Simulation summary

clean Al(111), W atom (in Cl3W; bonded to 3 Cl, and to 6 Al of the surface) of the adsorbed product of the step WCl4* → WCl3* + Cl* (earlier: WCl5 dissociates at its bond to Cl), adsorbed at a surface density of 0.91 × 10¹⁴ per cm² | RPBE ΔSCF on r2SCAN+rVV10 geometries (remark: its lab check passed, but had no case like this; its calibration, in a metal, may not carry over; the product may have lower forms; less sure for a transition metal in a compound) | W 4f7/2 core-level binding energy (CLBE, Fermi-level reference, aligned to one measured peak) 30.79 eV
rhombohedral BaTiO3, Be_Ti center | DD-RSH-CAM | E(2+/1+) - E_VBM 1.51 eV | E_CBM - E(2+/1+) 3.68 eV
stepped Rh(211) with one Rh atom at a depth of 4.5 Å replaced by Mg | rev-vdW-DF2 | z(Mg) − z(top atoms of clean surface) -4.54 angstrom | Mg off-centering distance 0.01 angstrom | shortest d(Mg–Rh) 2.69 angstrom | atoms-in-molecules (AIM) charge of magnesium 1.52 e | largest atomic displacement in the host lattice 0.04 angstrom
amorphous In-Ga-Zn oxide (In:Ga:Zn = 2:1:2), In atom (bonded to 6 O; to 7 O without the defect; 3.44 Å from the defect) at interstitial H (charge -1; as H on metal; nearest metals In at 1.8 Å, In at 2.2 Å, Ga at 2.7 Å, Zn at 2.8 Å and Ga at 2.9 Å) | DFT-r2SCAN (remark: not checked against measurements; a learned potential made the glass; usually not the lowest form at this charge; without the cell's charged background, about 0.2 eV higher per unit of positive charge; with the core hole its sign may differ) | In 1s XPS binding energy shift (initial-state approximation) referenced to the mean of all In sites in the defect-free film -0.16 eV | initial-state indium 1s core-electron binding energy minus that of the same atom without the defect -0.10 eV
indium gallium oxide (amorphous, 1 In per 1 Ga), O atom (neighbours Ga at 1.82 Å (which has 4 O), Ga at 2.08 Å (4 O), In at 2.15 Å (6 O), In at 2.27 Å (6 O); 2.36 Å from the defect) at an O vacancy (charge 0; the missing O was bonded to 1 In and 2 Ga; nearest metals In at 1.5 Å, Ga at 1.8 Å, Ga at 2.5 Å, Ga at 3.0 Å and Ga at 3.6 Å), spectrum broadened by 1 eV, photon energies calibrated using the experimental ZnO peak | r2SCAN with half a core hole (remark: not checked against measurements; a learned potential made the glass) | O K-edge σ_abs at peak 1 of 3 1.33 Mb | oxygen K-edge photoabsorption cross section at peak 2 of 3 0.71 Mb | O K-edge absorption cross section at the 3rd of 3 peaks 0.52 Mb
β-Si3N4 (space group #176), nearest-neighbor P_Si–Mg_Si pair, charge +1, spin 1, about C1 symmetry, nucleus: P with 4 N at 1.57 to 1.69 Å, part of the defect, 3.58 Å from the atom with the most spin | r2SCAN on HSE06 geometries | Voronoi atomic spin population ρ 0.001 electrons
AlN, nearest-neighbor v_N–Li_Al pair, charge -2, spin 1/2, about Cs symmetry, nucleus: Al with 3 N at 1.92 to 1.96 Å, 2.99 Å from the atom with the most spin, mean of 2 alike | DD-PBE0 on HSE06 geometries (remark: the sign means little, as η is near 1) | quadrupole coupling constant CQ(²⁷Al) -4.87 MHz
bilayer of BiTeCl (Cl-Bi-Te from the bottom) on BiTeCl (Te-Bi-Cl from the bottom) in AbC AcB stacking, stacking sequence read from the bottom up, capital letters denote anions | r2SCAN+rVV10 (remark: not checked against measurements) | vertical distance between the nearest atomic planes of adjacent layers 2.679 angstrom | potential step (top vacuum minus bottom vacuum) -59.7 mV | rigid-layer shear (C) mode frequency 15.5 cm⁻¹ | ω_LBM (rigid layers) 23.4 cm⁻¹ | difference in mean electrostatic potential at the atomic sites (upper layer minus lower) -59.4 mV | sheet density of electrons donated by the lower layer to the upper layer 1.10 ×10¹² cm⁻²
baddeleyite (ZrO2), nearest-neighbor v_O–Ca_Zr pair, charge +1, spin 1/2, on the O site with 3 Zr at a mean 2.09 Å, about C1 symmetry, nucleus: O with 2 Zr at 2.15 to 2.25 Å and 1 Ca at 2.27 Å, with the most spin | PBEsol on HSE06 geometries (remark: this charge is never the stable one) | a_iso(¹⁷O) -22.5 MHz | anisotropic part b of the ¹⁷O hyperfine interaction (A∥ = a_iso + 2b) -86.3 MHz | CQ(¹⁷O) -9.61 MHz | Voronoi atomic spin population ρ 0.591 electrons
NiSi (space group #62), I_i center, lowest-energy site, I referenced to gas-phase I2 | r2SCAN+rVV10 on rescaled r2SCAN geometries (remark: not checked against measurements; the lowest interstitial has a host atom off its site, which may take a high barrier to reach; the small cell strains the interstitial, raising its energy) | solution energy E_sol excluding zero-point energy 6.71 eV | ZPE-corrected solution energy (ZPE from r2SCAN) 6.73 eV
diamond-cubic Ge (space group Fd-3m), Pd on Ge's site, net spin 1 μB at charge +1 and 0 μB at charge 0 | DD-r2SCAN (remark: the spin is unsure) | mass-weighted structural difference ΔQ = (Σ mi ΔR_i²)^½ between charge states +1 and 0 4.36 amu^½ Å | largest atomic displacement between the +1 and 0 charge states 0.16 angstrom
third TS of H2PO4⁻-induced Si–N bond scission in aqueous Si(NHSiH3)F2-NHSiH3 (a molecular model of silicon nitride), 3 further explicit waters, etchant at 1 mol/L, associative path; at this point: Si-N breaks | B3LYP-D4/C-PCM | internuclear distance of the scissile Si–N bond to the leaving group 2.712 angstrom | imag. freq. (abs. value) 73 cm⁻¹
the second transition state in the aqueous cleavage of the Si-O bond of SiF3-OTi(OH)3 (a cluster model of a silicate of Ti) by OH⁻, 3 further explicit waters, etchant at 1 mol/L, associative path; at this point: Si-O forms | ωB97M-V/SMD//B3LYP-D4 | Wiberg bond index (WBI) for the Si-O bond to the departing group 0.64 | IAO charge on the central Si atom 1.97 e | net atomic charge of the leaving O from IAO population analysis -0.87 e | forming-bond Si–O Wiberg index 0.06
hydroxylated α-cristobalite SiO2(101) (single silanols, 4.9 OH/nm²), band of the symmetric C-H stretch of CH2 bonded to C and N (mixed with the symmetric C-H stretch of CH3 bonded to C; 2 modes per cell) at the reacting site after the step O-SiMe3* + SiH2(NEt2)2 → O-SiH2(NEt2)* + SiMe3(NEt2) (earlier: SiMe3(NMe2) binds at O-H and loses NMe2 as HNMe2), cell covering 1.6 square nanometres | DFT-PBEsol (remark: the product may have lower forms) | average length of the stretching bonds 1.108 angstrom
V_O–NH complex near the Al2O3/Si(001) interface, 0.2 Å inside the amorphous Al2O3 layer from interface 1, the top (001) Si face | DFT-HSE06 (remark: one site in one model; the passivant doesn't stay bonded at the defect; its rebonding leaves an atom further out short of a bond) | net spin moment of the cell at charge -1 1 Bohr magnetons | largest atomic Hirshfeld spin population, on Si, charge state -1 0.52 Bohr magnetons
the reactant complex of the gas-phase abstraction Rh(MeCp)(chd) + OH → Rh(cyclo[C(CH2)CHCHCHCH])(chd) + H2O, doublet; chd: 1,3-cyclohexadiene | PW6B95-D3(BJ)//ωB97X-D3(BJ) (remark: not checked against measurements) | enthalpy relative to the separated reactants at 298 K -78.1 kJ/mol